rock-salt HfN [Fm-3m]
functional: r²SCAN+SOC
remark: not checked against measurements
product ρλ of resistivity and mean free path (constant mean free path): 6.75 ×10⁻¹⁶ Ω m²